monoclinic Hf₂ZrTiSe₈ in P2, biaxially strained by -0.8% in the (100) plane
functional: rev-vdW-DF2
density of states within about 0.4 eV of the Fermi energy: 0.237 states/eV per atom
strain energy per atom: 1.381 meV atom⁻¹
⟨σ_∥⟩ (tension positive): -1.007 GPa

orthorhombic TiCr₂NbO₈ in C222, at p = 6 GPa
functional: v2-sregTM
density of states within about 0.4 eV of the Fermi energy: 0.198 states/eV per atom
spin polarisation of the electronic states near the Fermi level: 99.80 %
largest local magnetic moment (spin contribution): 2.367 μ_B